{"compound": "BaSrMgNbO6", "space_group": "F-43m", "method": "r²SCAN", "average spin moment ms per O site including the moments it induces [μB]": 0.17}
{"compound": "CdZnCo2F8", "space_group": "Cmmm", "method": "r2SCAN+U", "average spin moment ms per Co site including the moments it induces [μB]": 3}
{"compound": "Cs2RbOsO4", "space_group": "C2", "method": "r²SCAN", "average spin moment ms per Os site including the moments it induces [μB]": 1}
{"compound": "La2Co2Ga", "space_group": "Immm", "method": "r²SCAN", "remark": "With all its spins parallel, the crystal lies 48 meV per spin above this order in r2SCAN, which is far less than in the model. So its spins don't follow the model, and none of these values can be relied on", "average spin moment ms per Co site including the moments it induces [μB]": 0.74}
{"compound": "VCrAl", "space_group": "P3m1", "method": "r²SCAN", "average spin moment ms per V site including the moments it induces [μB]": 1.56, "average spin moment ms per Cr site including the moments it induces [μB]": 2.02}
{"compound": "NaMoP2O7", "space_group": "P21/c", "method": "r2SCAN+U", "remark": "Some of its fitted couplings may be false, so none of these values can be relied on", "average spin moment ms per Mo site including the moments it induces [μB]": 3}
{"compound": "VCrC2", "space_group": "R-3m", "method": "r²SCAN", "remark": "With all its spins parallel, the crystal lies 13 meV per spin above this order in r2SCAN, which is far more than in the model. So its spins don't follow the model, and none of these values can be relied on", "average spin moment ms per Cr site including the moments it induces [μB]": 1.94}
{"compound": "VCo5", "space_group": "Cmmm", "method": "r²SCAN", "average spin moment ms per V site including the moments it induces [μB]": 1.36}
{"compound": "GaAl2VO6", "space_group": "R3", "method": "r2SCAN+U", "average spin moment ms per V site including the moments it induces [μB]": 2}
{"compound": "CrTiVSe4", "space_group": "Cm", "method": "r²SCAN", "average spin moment ms per Cr site including the moments it induces [μB]": 3, "average spin moment ms per Ti site including the moments it induces [μB]": 1, "average spin moment ms per V site including the moments it induces [μB]": 3}
{"compound": "silver hexachlororhenate", "space_group": "R-3", "method": "r2SCAN+rVV10", "average spin moment ms per Re site including the moments it induces [μB]": 3}
{"compound": "K3Mg2NiF9", "space_group": "P-3m1", "method": "r2SCAN+U", "average spin moment ms per Ni site including the moments it induces [μB]": 2}
{"compound": "LaFe2SiP", "space_group": "I4mm", "method": "r²SCAN", "remark": "With all its spins parallel, the crystal lies 71 meV per spin above this order in r2SCAN, which is far less than in the model. So its spins don't follow the model, and none of these values can be relied on", "average spin moment ms per Fe site including the moments it induces [μB]": 2.14}
{"compound": "Gd2Sn2O7", "space_group": "Fd-3m", "method": "r²SCAN", "average spin moment ms per Gd site including the moments it induces [μB]": 7}
{"compound": "V6PdGa", "space_group": "Pm-3", "method": "r²SCAN", "remark": "With all its spins parallel, the crystal lies 14 meV per spin above this order in r2SCAN, which is far less than in the model. So its spins don't follow the model, and none of these values can be relied on", "average spin moment ms per V site including the moments it induces [μB]": 1.11}
{"compound": "neodymium chromite", "space_group": "Pnma", "method": "r²SCAN", "average spin moment ms per Cr site including the moments it induces [μB]": 2.93}